1. missing O atom with F added, near the boundary of amorphous SiO2 on amorphous InGaZnO4, 1.3 Å from interface 1 on the amorphous InGaZnO4 side: HISS (remark: one site in one model; not checked against measurements) Eb(F) at constant q = +1 (vs. free F atom, Eb > 0 means bound) 6.15 eV, binding energy of F relative to a free F atom (positive if bound), Fermi level at the CBM of amorphous InGaZnO4 5.27 eV
2. W on Ga's site with added F near the interface of amorphous Al2O3 on amorphous InGaZnO4, 6.7 Å into the amorphous InGaZnO4 from interface 1: HSE06 hybrid DFT (remark: one site in one model; includes a wider rearrangement of the stack; not checked against measurements) binding energy Eb referenced to an isolated F atom, positive for a bound state, for the Fermi level at the valence band maximum of amorphous InGaZnO4 1.30 eV, binding energy Eb referenced to an isolated F atom, positive for a bound state, for the Fermi level at the middle of the amorphous InGaZnO4 band gap 2.61 eV, binding energy of F relative to a free F atom (positive if bound), Fermi level at the CBM of amorphous InGaZnO4 3.92 eV